First-principles data

gaseous Sb(SMe)3, name: tris(methanethiolato)antimony | ωB97X-D3(BJ) | shortest Sb–S bond length (central atom to ligand) 2.388 Å | maximum centre-to-ligand Sb–S distance 2.394 Å | minimum S-Sb-S angle 91 degrees | largest ∠S–Sb–S 99 degrees